DFT results

We ran r²SCAN+rVV10 on the reaction O-[C8H11O2Si]* + HfCl4 → O-HfCl3* + [C8H11O2Si]Cl at a full inhibitor layer of trimethoxy(phenyl)silane (bound by SiPh(OMe)3 + H* → SiC8H11O2* + CH4O; 2.1 per nm²), less one molecule per cell, on amorphous SiO2 with 4.1 OH per nm² (1.45 nm² cell) (remark: one patch of a glass that a learned potential made; the reference layer relaxed to a lower form; the slab has a lower form) and found that its reacting Si–Cl bond distance at the saddle point is 2.29 Å, its reacting Hf–O bond distance at the saddle point is 2.14 Å, its reacting Si–O bond distance at the saddle point is 2.22 Å and its reacting Hf–Cl bond distance at the saddle point is 2.58 Å.